Computed values

compound; space group; system; functional; remark; result
aqueous reaction TiF3-OSi(OH)3 + F⁻ (Ti–O cleavage, Ti silicate cluster model); -; 3 additional explicit water molecules, 1 M etchant, pathway in which the metal first binds the incoming group; LC-ωPBE-D3(BJ)/SMD//B3LYP-D4; "this method missed its lab check; includes the metal's uptake of water; the metal may hold too few waters; forms with a further bridge, which can be much lower, were left out"; "free energy of the pre-reaction complex with respect to the isolated reactants at 25 °C -43.3 kJ mol⁻¹; G(TS1) − ΣG(isolated reactants) at 25 °C (Ti–F bond formation and 2 H transfers) -3.7 kJ mol⁻¹; Gibbs energy with respect to the infinitely separated reactants of the intermediate with the bond intact and a new group other than water coordinated to the metal at 25 °C -42.9 kJ mol⁻¹; product-complex free energy at 25 °C, referenced to the free reactants -47.6 kJ mol⁻¹"
interstitial Ti near the interface of SiO2 on Si(001) (model 2); -; 1.0 Å into the Si from interface 1, bonded to 3 O + 1 Si at charge +2, bonded to 3 O + 1 Si at charge -1; HSE06; one site in one model; "total spin magnetization in charge state +1 1 μ_B; shortest interatomic distance from the Ti atom to a bonded neighbour, O, charge state +1 1.747 angstrom; IAO charge on the titanium atom (q = +1) 1.23 e; Hirshfeld spin on the main spin-bearing atom, Ti, q = +1 0.95 μ_B"
Al3Sc; Pm-3m, #221; vacancy-mediated migration of K, replacing aluminum, with an aluminum-site vacancy as its partner; PBEsol on r²SCAN geometries; not checked against measurements; solute–vacancy binding enthalpy at 0 K (positive when the pair is bound) 0.93 eV
OH-terminated amorphous InGaZnO4 (6.9 OH nm⁻²); -; "band of the Al-O stretch of OH bonded to Al, Ga and In (mixed with the Ga-O stretch of O bonded to Al, Ga and In; 2 modes per cell) at the reacting site after the step O-H* + O-AlMe2* → (O)2AlMe* + CH4 (earlier: AlMe3 monomer binds at O-H and loses Me as CH4), slab model with a cell area of 1.2 nm²"; PBEsol; "not checked against measurements; one small patch, and a learned potential made the glass; another conformer than in r2SCAN+rVV10; the product may have lower forms"; out-of-plane IR intensity per cell 2.8 km/mol
N2H4* + Br* → NH2NH* + HBr* on Mo(321) (6.3 Br/nm² precoverage); -; periodic surface cell of 1.11 square nanometres; harmonic transition-state theory on optB88-vdW//rev-vdW-DF2; "the same calculation in rev-vdW-DF2 missed its lab check on clean surfaces' barriers; the layer rearranges into a higher form than its reference, and a lower one may exist"; "log10 of the forward rate constant in site⁻¹ s⁻¹ at 200 °C and unit coverages -4.6; log10 of the forward rate constant in site⁻¹ s⁻¹ at 300 °C and unit coverages -1.5; log10 of the forward rate constant in site⁻¹ s⁻¹ at 400 °C and unit coverages 0.7; log₁₀(k_−1/s⁻¹), reverse step, per site with θ = 1 for each reacting adsorbate, T = 300 °C 6.1"
baddeleyite (ZrO2); -; Pt_i, in the most stable geometry along its diffusion pathway; HSE06; "a rival form or path lies close; not checked against measurements"; "lowest principal value of the force dipole tensor at defect charge q = +2, Fermi level at the top of the valence band (positive when it dilates the crystal) 8.9 eV; middle eigenvalue of the elastic dipole tensor, charge state +2, EF at the valence band maximum (positive for lattice expansion) 16.8 eV; highest principal component of the elastic dipole tensor, P_max (charge state +2, Fermi level at the valence band maximum, positive for expansion of the host) 20.0 eV"
dissociation of adsorbed Si2H6 into adsorbed SiH3SiH2 and adsorbed H on Ni-terminated δ-Ni2Si(100), axes ordered b < a < c, at a CO precoverage of 5.7 nm⁻²; -; periodic surface cell of 1.05 square nanometres; optB88-vdW//rev-vdW-DF2; the same calculation in rev-vdW-DF2 missed its lab check on clean surfaces' barriers; "TS energy vs. gas-phase reactant -1.25 eV; transition-state destabilisation relative to the clean surface, both energies referenced to the gas (positive = less stable) 1.42 eV"
gaseous dmap; -; name: 1-dimethylamino-2-propoxyl radical; binary-encounter-Bethe (BEB) theory on Hartree-Fock orbitals with an ωB97M-V threshold; not checked against measurements; "total ionisation cross section σ_ion for 10 eV electrons 0.234 Å²; total ionisation cross section σ_ion for 12 eV electrons 0.645 Å²; total ionisation cross section σ_ion for 15 eV electrons 1.58 Å²"
baddeleyite-type HfO2; -; (Lu_Hf + S_O) complex, q = +3, 3-fold coordinated O site, host O–Hf bond lengths 2.04–2.14 Å; r²SCAN; such values missed their lab check; "O 1s XPS binding energy shift from the pristine host (initial-state approximation, one atom 1.4 Å away from the defect center) 3.05 eV; O 1s XPS binding energy shift from the pristine host (initial-state approximation, one atom 2.1 Å away from the defect center) 0.58 eV; O 1s XPS binding energy shift from the pristine host (initial-state approximation, one atom 2.2 Å away from the defect center) 0.67 eV; O 1s XPS binding energy shift from the pristine host (initial-state approximation, one atom 2.8 Å away from the defect center) 0.55 eV; O 1s XPS binding energy shift from the pristine host (initial-state approximation, one atom 2.9 Å away from the defect center) 3.32 eV; O 1s XPS binding energy shift from the pristine host (initial-state approximation, one atom 3.0 Å away from the defect center) 0.61 eV"
amorphous Ga-Zn-O with Ga:Zn = 1:2; -; "O atom (bonded to 1 Ga and 3 Zn; 3.86 Å from the defect) at an O vacancy (charge +2; the missing O was bonded to 4 Zn; nearest metals Zn at 2.2 Å, Zn at 2.6 Å, Zn at 2.8 Å, Ga at 3.1 Å and Zn at 3.3 Å)"; LAK on r²SCAN geometries; "such values missed their lab check; a learned potential made the glass; includes a lasting rearrangement of the glass"; ¹⁷O quadrupole coupling C_Q (eQV_zz/h) 2.14 MHz
gaseous SnCl3(OSiMe3); -; name: trichloro(trimethylsiloxo)tin; G0W0@ωB97X-D3(BJ)//ωB97X-D3(BJ); -; EB of occupied level 1 (numbered from the HOMO, degenerate levels grouped) 10.9 eV
amorphous Ga-Zn-O with Ga:Zn = 1:1; -; O atom (neighbours Ga at 1.81 Å (which has 4 O), Ga at 1.93 Å (5 O), Zn at 1.94 Å (4 O)), defect-free, melt-quenched sample 2, broadened by 1 eV, energy scale aligned to the experimental peak of ZnO; r²SCAN with a full core hole; "not checked against measurements; a learned potential made the glass"; "O K-edge XANES peak height (absolute cross section, peak 1 of 2) 1.03 Mb; absolute height of the 2nd of 2 peaks in the oxygen K-edge absorption spectrum 0.85 Mb"
diamond-cubic Si (Fd-3m) with 3.12% of its atoms replaced by Mg (1.5×10²¹ cm⁻³); -; periodically repeated neutral dopants, lattice constants fixed at the undoped r2SCAN values, no SOC; r²SCAN; "not checked against measurements; its carriers are neither clearly free nor bound"; "CBM shift upon doping, with host-core alignment 0.158 eV; spectral weight retained by the conduction band edge 93 %; Mg contribution to the conduction band minimum 1.1 %"
one H atom on free-standing graphene with a single C vacancy whose 3 rim atoms are replaced by N; -; -; HSE06-D3(BJ) on r²SCAN+rVV10 geometries; barely checked against measurements; "E(host) + E(free atom) − E(host + atom) at the lowest-energy site 4.90 eV; adsorption energy vs ½ H2 at the lowest-energy site -2.64 eV; energy of the deepest site relative to adsorption on the pristine sheet -4.13 eV"
vitreous La2Si2O7; -; one Ne atom, bottleneck geometry for a single cell: centre to nearest atom of the empty glass 1.87 Å, shortest guest–glass separation Ne···O 2.37 Å; r²SCAN+rVV10; "not checked against measurements; a learned potential made the glass; bonds of the glass change; the gas only turns or shifts at the saddle; the top is approximate, as no saddle converged"; "permeation barrier (highest point on the lowest-barrier path through the glass, relative to the free gas) 1.37 eV; zero-point vibrational energy correction to the permeation barrier height 0.03 eV"
β-PbF2(111) surface; -; reaction Pb* + F* + Ga(NMe2)3(g) → Pb(NMe2)* + GaF(NMe2)2(g) at a top Pb atom (originally bonded to 7 F), in-plane supercell area: 1.35 nm2; ωB97M-V//r²SCAN+rVV10; "not checked against measurements; may include a rearrangement of the surface"; reaction energy for uptake of the ligand 0.88 eV
In-Ga-Zn oxide (amorphous, 4:1:1 metal atomic ratio); -; O atom (bonded to 2 In and 1 Zn at 1.97 to 2.13 Å), undefected host, quenched structure no. 7; HSE06 on r²SCAN geometries; "such values missed their lab check; a learned potential made the glass"; ¹⁷O quadrupole coupling C_Q (eQV_zz/h) 5.65 MHz
amorphous Ga-Zn-O with Ga:Zn = 1:5; -; "O atom (bonded to 4 Zn; 2.38 Å from the defect) at an O vacancy (charge +2; the missing O was bonded to 1 Ga and 3 Zn; nearest metals Zn at 1.8 Å, Zn at 2.1 Å, Zn at 2.3 Å, Ga at 2.5 Å and Zn at 3.2 Å)"; r²SCAN; "not checked against measurements; a learned potential made the glass; without the cell's charged background, about 0.2 eV higher per unit of positive charge; with the core hole its sign may differ"; "initial-state chemical shift of the O 1s binding energy from its mean in the defect-free film 0.56 eV; O 1s BE shift (initial state only, same atom, defective minus pristine) 0.65 eV"
reaction Hf(HN(CH3)2)CpN* → HfCpN* + HN(CH3)2* on Hf/N-terminated HfN(100); -; -; rev-vdW-DF2; this method puts whole depositions too far uphill; ΔEr (each adsorbed species calculated separately) -0.31 eV
(0001)-oriented α-Al2O3 with a hydroxylated surface (15.3 bridging OH sites/nm²); -; band of the antisymmetric deformation of CH3 bonded to Si (6 modes per cell) at the reacting site before the step O-SiMe3* + AlMe3 → O-AlMe2* + SiMe4 (earlier: SiMe3(NMe2) binds at O-H and loses NMe2 as HNMe2), slab model with a cell area of 1.4 nm²; PBEsol; "not checked against measurements; rough, from few k-points"; IIR per cell (in-plane, x + y) 3.9 km/mol
hydroxylated bixbyite In2O3(111) with 3.4 bridging OH per nm²; -; etch step *In + *OH + HF(g) → *In-F + H2O(g) (HF turning OH into H2O), lateral cell size: 1.78 nm²; r²SCAN+rVV10; "not checked against measurements; includes a rearrangement after desorption"; desorption energy of the gas-phase product 0.92 eV
amorphous In-Ga-Zn oxide (In:Ga:Zn = 10:1:1); -; "hydroxyl's H at interstitial H (charge -1; with two electrons trapped on metals)"; HSE06 on r²SCAN geometries; "such values missed their lab check, which had only other elements; a learned potential made the glass; most sites may ionize in a larger cell; some sites aren't minima in HSE06; most sites include a lasting rearrangement of the glass; most sites are probably less stable than at charge +1"; "average absolute value of C_Q(²H) across the 8 O–H sites whose O has 2 In and 1 Zn bonded neighbors 0.249 MHz; mean abs(C_Q) of ²H over 10 sites where the attached O is coordinated by 3 In 0.253 MHz"
gaseous LuOF; -; name: fluorooxolutetium; binary-encounter-Bethe (BEB) theory on G0W0 levels//ωB97X-D3(BJ); not checked against measurements; "Maxwellian-averaged ionization rate coefficient at an electron temperature of 2 eV 3.3e-16 m³/s; Maxwellian-averaged ionization rate coefficient at an electron temperature of 3 eV 2.2e-15 m³/s; Maxwellian-averaged ionization rate coefficient at an electron temperature of 5 eV 1.2e-14 m³/s; Maxwellian-averaged ionization rate coefficient at an electron temperature of 10 eV 5.6e-14 m³/s"
SiO2/Si3N4 stack; -; "Si dangling bond (backed by three N) with B in place of the Si (charge 0; 6.6 Å into the amorphous Si3N4 from the interface; nearest its centre are B at 0.0 Å, N at 1.5 Å and N at 1.5 Å) in a stack"; PBEsol on HSE06 geometries; "atoms' shifts narrowly missed their lab check; one small model of the interface"; initial-state contribution to the defect-induced N 1s binding-energy shift of an atom 3.5 Å from the defect's center 0.04 eV
In-Ga-Zn oxide (amorphous, 1:1:2 metal atomic ratio); -; "Zn atom (neighbours O at 1.94, 1.99 and 2.04 Å; H at 1.64 Å; nearest metal Zn at 2.70 Å; 1.64 Å from the defect) at an O vacancy with one H 2.1 Å away (charge -1; as H on metal; the missing O was bonded to 2 Ga and 1 Zn; the metals nearest to the vacant site are Ga at 1.4 Å, Ga at 1.4 Å, Zn at 2.1 Å, In at 3.1 Å and Zn at 3.1 Å)"; r²SCAN; "such values missed their lab check; a learned potential made the glass; metals trap two of the electrons, and in HSE06 such forms are almost never as stable as charge +1"; "⁶⁷Zn quadrupolar coupling constant C_Q -21.8 MHz; quadrupole asymmetry parameter η 0.48"
monoclinic Ga2O3; -; (In_Ga + Ga_i) complex, charge +3, on the Ga site with 4 O at 1.84 to 1.87 Å and the Ga site with 6 O at 1.94 to 2.07 Å, atom: O with 3 Ga at 1.90 to 2.06 Å and 1 In at 2.22 Å, 2.2 Å from the defect; PBEsol ΔSCF on r²SCAN geometries; such values missed their lab check; "O 1s core-level shift relative to the same site in the perfect crystal 1.43 eV; O 1s core-level binding energy shift relative to the average over O sites in the perfect crystal 1.54 eV"
HfO2/SiO2 bilayer on (001)-oriented Si0.75Ge0.25 epitaxially strained to the Si lattice; -; "O atom (bonded to 2 Si at 1.61 to 1.65 Å with an angle of 143°; 4.2 Å from the defect's centre; 0.6 Å into the amorphous SiO2 from the Si0.75Ge0.25/SiO2 interface at the channel's upper face) at a Si vacancy with added H (charge -1; 2.6 Å into the Si0.75Ge0.25 from the Si0.75Ge0.25/SiO2 interface at the channel's upper face) in a stack"; r²SCAN ΔSCF on HSE06 geometries; "atoms' shifts narrowly missed their lab check; one small model of the interface; the alloy is an ordered stand-in"; O 1s binding energy shift with respect to the average peak position within the amorphous SiO2 on top of the channel without the defect -0.88 eV
interstitial O near the interface of amorphous Al2O3 on β-Ga2O3(-201); -; 3.1 Å into the amorphous Al2O3 from interface 1, bonded to 2 Al + 1 O at charge +2, bonded to 3 Al at charge -2; r²SCAN; "one site in one model; one charge is only metastable; the glass itself may hold the carrier; its depth differs with its charge; the same calculation in HSE06 missed its lab check"; thermodynamic transition level ε(+2/+1) relative to the β-Ga2O3 VBM 0.16 eV
F on O's site in amorphous In-Ga-Zn oxide (In:Ga:Zn = 1:4:1); -; at an O site originally bonded to Ga at 1.82 Å, Ga at 1.83 Å, Zn at 2.02 Å, Fermi level at the conduction band minimum, against ½F2 and ½O2; HSE06 (relaxed in HSE06); "a learned potential made the glass; not checked against measurements; one site in one model; it settled at another place or with other bonds; includes a lasting rearrangement of the glass"; defect formation energy E^f[X^q] for q = +1 -0.46 eV
rutile GeO2; P42/mnm, #136; Au_Ge, q = +1; r²SCAN; -; "O Bader charge averaged over 6 atoms located 2.0 Å from the center of the defect -1.07 e; Ge Bader charge averaged over 2 atoms located 2.9 Å from the center of the defect 2.60 e; O Bader charge averaged over 4 atoms located 3.3 Å from the center of the defect -1.29 e; O Bader charge averaged over 3 atoms located 3.5 Å from the center of the defect -1.29 e; Bader effective charge of an individual Ge atom at a distance of 3.5 Å from the defect center 2.59 e; O Bader charge averaged over 2 atoms located 5.2 Å from the center of the defect -1.29 e"
Zn substituting for Al at the Σ3 (111)[1-10] symmetric tilt grain boundary in CsCl-type RhAl; -; one solute atom per 0.61 nm²; PBEsol; "not checked against measurements; the fracture surfaces are metastable"; solute-induced change in the work of separation per solute atom in the Rice-Wang model, lowest-energy site on either fracture surface (negative = embrittling) 0.13 eV
otherwise adsorbate-free Si0.5Ge0.5(001) 2×1 surface, epitaxially strained to Si (−2.0%); -; "reaction SiH2* → SiH* + H* (decomposition of an adsorbed fragment; the group's H moves to a surface Si atom that is two bonds from its site) bridging the two atoms of one dimer (Si and Si), 2.36 nm² simulation cell"; transition-state theory on HSE06-D3(BJ)//r²SCAN+rVV10; "r2SCAN+rVV10 missed its lab check on barriers; one random arrangement of the alloy; the path was followed in a higher electronic state"; "base-10 logarithm of the barrier-crossing rate constant in s⁻¹ at 400 °C 4.7; base-10 logarithm of the barrier-crossing rate constant in s⁻¹ at 600 °C 6.6; base-10 logarithm of the barrier-crossing rate constant in s⁻¹ at 800 °C 7.8; base-10 logarithm of the barrier-crossing rate constant in s⁻¹ at 1000 °C 8.6"